DFT results

[r²SCAN] CsRbOsO2F4 (Cm), biaxially strained by +3% in the (001) plane: mean atomic volume = 18 Å³/atom
[PET-OMAD-S (machine-learned potential)] MoRh (P-6m2): modulus of rigidity (Hill average) = 79.10 GPa, E_VRH = 212.5 GPa, elastic modulus C11 = 303.6 GPa, elastic modulus C12 = 188.7 GPa, elastic modulus C13 = 165.0 GPa, elastic modulus C33 = 392.2 GPa
[HSE] CaZrN2 (R-3m): mean atomic volume = 13 Å³/atom
[HSE] Nb2Mo4RhPt (Pmmm): DOS within ~0.2 eV of E_F = 1.089 states/eV per atom
[MACE-MPA-0 (machine-learned potential)] Mg2CaBN3 (P6_3/mmc), biaxially strained by -1% in the (0001) plane (remark: without LO-TO splitting): ω_max(Γ) = 1780 cm-1
[r²SCAN+SOC] Hf2ZrTiN4 (P4mm): DOS within ~0.2 eV of E_F = 0.344 states/eV per atom
[r²SCAN] Cs3RbAu2P2 (Pm), biaxially strained by +1.5% in the (001) plane: calculated E_gap = 1.0 eV
[LAK] L12 Fe3Ga, biaxially strained by -1% in the (001) plane: magnetic moment = 2.0 μB per atom
[r²SCAN] rock-salt MgSe (Fm-3m): static dielectric constant = 17
[GGA-PBEsol] NiSc (Pm-3m): compression modulus = 119 GPa
[GGA-PBEsol] BaCaZn2Pb2 (P-3m1): compression modulus = 39 GPa
[RPA@r²SCAN] RuPdAl2 (Fm-3m): formation energy = -0.8 eV per atom
[GGA-PBEsol] Cu2Al2SeS3 (Pm): calculated E_gap = 2.3 eV
[r²SCANh] Mg2Hg2SeTe3 (P-4m2): calculated E_gap = 1.4 eV
[r²SCAN] GaAlB2P4 (Amm2) (remark: doubtful): electron band mass = 0.37 m_0
[rVV10] SrTiPt2Al (I-4m2) (remark: doubtful: it includes the strain energy of another functional's geometry): formation energy = -0.9 eV per atom
[DD-RSH-CAM] BaAg2SiTe2SSe (Cm): calculated E_gap = 1.9 eV
[r²SCAN+D3(BJ)] Al2SeS (R3m), on the lattice of Ga2SeS: avg. NN distance r_NN = 2.376 Å, mean bond length between the Al site and its 4 nearest neighbours = 2.423 Å
[r²SCAN] HfZrV2Si2 (I4mm): lowest ω_opt(Γ) (< 0 if imaginary) = 133.6 cm-1
[HSE06+BSE] CaSeO4 (I41/a): E_b (lowest direct exciton) = 1.477 eV, lowest optically allowed excitonic transition energy = 4.372 eV, n(589 nm) with excitonic effects = 1.883
[HSE] Mn2RhB2 (Cmmm): magnetic moment = 1.6 μB per atom
[r²SCAN] ScAlN2 (R-3m), 5 GPa: ΔV/V_0 = -1.999 %
[GW (G0W0 from PBEsol)] ScCd3AlO6 (R3m): calculated E_gap = 1.8 eV
[rVV10] MoSeTe (P-3m1), on the lattice of ZrSeTe: DOS within ~0.2 eV of E_F = 0.788 states/eV per atom, near-E_F spin polarization = 79.22 %, highest spin magnetic moment among all atomic sites = 1.823 Bohr magnetons